DFT results

At the r2SCAN and HSE06 level, inverse spinel copper(II) gallate (Imma, No. 74) shows a highest polar longitudinal optical phonon frequency of 722 cm-1. According to r2SCAN meta-GGA, F2 O4 Pb2 Se1 (C2/c, No. 15) has a highest polar longitudinal optical phonon frequency of 900 cm-1. According to r2SCAN and r2SCAN+rVV10, BaSrMgP2 (Cmc21) has a highest polar longitudinal optical phonon frequency of 357 cm-1. According to r2SCAN meta-GGA, Mg3 N4 Si1 Sr1 (I4_1/a, No. 88) has a highest polar longitudinal optical phonon frequency of 861 cm-1. At the r2SCAN+U and HSE06 level, Ba2CoB6O12 (R-3) shows a highest polar longitudinal optical phonon frequency of 1534 cm-1. At the r2SCAN meta-GGA level, FeGe4P4 (P1) shows a highest polar longitudinal optical phonon frequency of 420 cm-1. According to r2SCAN meta-GGA, Y5AgS8 (I-4) has a highest polar longitudinal optical phonon frequency of 332 cm-1. According to r2SCAN meta-GGA, Ag2 O9 Ti4 (C2/m, No. 12) has a highest polar longitudinal optical phonon frequency of 1001 cm-1.